[r²SCAN] ZrSn2S5Se (Cm), ultrathin sheet, 2 layers: electron affinity = 5.57 eV